Computed values

compound & symmetry & case & functional & volume [Å³/atom] \\
\hline
GaH$_{2}$N & No. 160 & - & r2SCAN+D4 & 10.2 \\
AgCl$_{3}$Zn & No. 36 & - & r2SCAN+D3(BJ) & 23.7 \\
GeLi$_{2}$PbS$_{3}$Se & No. 8 & biaxial ε$_{∥}$ = -1%, (010) plane & PET-MAD-S 1.6 (machine-learned potential) & 21.6 \\
Ag$_{3}$Au & No. 187 & - & LDA & 16.3 \\
B3AlP3As & Amm2 & - & WC & 14.3 \\
vacancy-ordered double perovskite Br$_{6}$Cs$_{2}$Zr & - & - & PET-OMat-S (machine-learned potential) & 39.6 \\
Ge$_{2}$Si$_{4}$TaTi$_{2}$ & No. 21 & - & HSEsol & 14.3 \\
MnMo$_{2}$V & No. 216 & - & HSE06 & 13.6 \\
Au$_{4}$MnTi & No. 12 & - & HSE06 & 17.0 \\
AsF$_{5}$Fr$_{2}$O & No. 107 & - & PBEsol & 21.5 \\
Ba3As2 & P-3m1 & - & r2SCAN & 38.2 \\
CoNiP & No. 129 & - & LDA & 10.5 \\